DFT results

When an O atom (bonded to 2 Ga and 2 Zn at 1.84 to 2.29 Å) in amorphous form of InGaZnO4 (non-defective cell, melt-quench realization 6) is calculated with r²SCAN (remark: such values missed their lab check; a learned potential made the glass), the oxygen-17 quadrupolar coupling C_Q is -2.81 MHz and the quadrupolar asymmetry parameter η_Q is 0.71.